Ru₁₁PtBa₂₀O₄₈ [Pm] | HSE06 | computed band gap: 1.8 eV
LiCaUBr6 [P-31c] | r2SCAN+U | computed band gap: 2.5 eV
C₉H₁₃N₃O₄ [P1̄] | HSE06 | computed band gap: 4.0 eV
Na2AgZrF8 [Cmmm] | HSE06 | computed band gap: 3.0 eV
Re₃FeLa₅O₁₆ [P1̄] | HSE06 | computed band gap: 1.4 eV
RuSe₂ [C2/m] | HSE06 | computed band gap: 0.7 eV; vs experiment: RuSe2 (pyrite, Pa-3): optical gap = 1.0 eV (polycrystal)
ZnIn2S4 [R3m] | HSE06 | computed band gap: 1.1 eV; vs experiment: ZnIn2S4 (hexagonal, P63mc): optical gap = 2.44 eV (powder, hydrothermal flower-like particles about 1 um across, approximate value, UV-vis diffuse reflectance)
LiNH₇B [Pnma] | HSE06 | computed band gap: 7.4 eV
HgAg₂Cl₂F₂ [C2/m] | HSE06 | computed band gap: 2.1 eV
Bi₂La₇SbN₂ [I4/mmm] | r2SCAN+rVV10 | computed band gap: 0.0 eV
KNaThCl6 [P-31c] | HSE06 | computed band gap: 6.8 eV
UKRbS₄ [Cmcm] | HSE06 | computed band gap: 1.4 eV
ZrI₄O₁₂ [P4/n] | HSE06 | computed band gap: 4.8 eV
BaW2O6 [C2/m] | GW (G0W0@r2SCAN) | computed band gap: 1.7 eV
GdErO2Se [P3m1] | HSE06 (remark: 4f levels left out) | computed band gap: 3.2 eV
Cu₂KRb₂Cl₇ [I4/mmm] | r2SCAN+rVV10 | computed band gap: 0.0 eV